{"compound": "intermetallic In2NiSn", "space_group": "P3m1", "system": "at p = 2 GPa", "method": "PBE", "volume strain εV [%]": -3.986}